Calculated properties

| Compound | Symmetry | Method | Largest shear thickness coupling k2 [%] | Largest clamped film e31f [C/m²] | Largest harvesting figure [GPa] |
|---|---|---|---|---|---|
| MoCoTeO6 | P21212, no. 18 | r2SCAN+U+rVV10 and HSE06 | 0.2 | 0.14 | 0.1 |
| ordered W0.75Mo0.25Se2 | P-6m2, no. 187 | r2SCAN+rVV10 and r2SCAN | 0.0 | 0.05 | 0 |
| MoLa3O7 | P212121, no. 19 | r2SCAN+U and HSE06 | 0.1 | 0.19 | 0.2 |
| BeZnSe2 | Pmc21, no. 26 | r2SCAN meta-GGA | 0.0 | 0.06 | 0.04 |
| chalcopyrite BeGeP2 | - | r2SCAN meta-GGA | 0.3 | 0.14 | 0.2 |
| VNbMg2O6 | R3, no. 146 | r2SCAN+U and HSE06 | 1.9 | 1.06 | 4.8 |
| Na4SnO3 | Cc | r2SCAN meta-GGA | 4.2 | 0.29 | 1.1 |
| BiAlPt2Zr2 | I-42d, no. 122 | r2SCAN meta-GGA | 0.0 | 0.07 | 0.02 |
| ordered MoTe1.5Se0.5 | P3m1, no. 156 | r2SCAN+rVV10 and r2SCAN | 0.4 | 0.05 | 0.02 |
| ordered Mg0.75Cd0.25Se | P-43m, no. 215 | r2SCAN+rVV10 and r2SCAN | 3.5 | 0.25 | 1.0 |
| NbOF3 | P212121, no. 19 | r2SCAN meta-GGA | 7.1 | 0.51 | 3.7 |
| Sr2GeSe2S2 | Ama2, no. 40 | r2SCAN+rVV10 and r2SCAN | 10.3 | 0.65 | 4.2 |